First-principles data

## baddeleyite-type HfO2, C on the O site paired with In on the Hf site, charge 0, spin 1/2, on the O site with 3 Hf at a mean 2.08 Å, about C1 symmetry, nucleus: O with 3 Hf at 2.05 to 2.10 Å, 2.82 Å from the atom with the most spin
DD-PBE0 on HSE06 geometries results
isotropic ¹⁷O hyperfine coupling a: -8.54 MHz
axial ¹⁷O hyperfine coupling b (A∥ = a + 2b): -3.55 MHz
quadrupole coupling eQVzz/h of ¹⁷O: -0.83 MHz
net spin on the atom (in its Voronoi cell): 0.022 electrons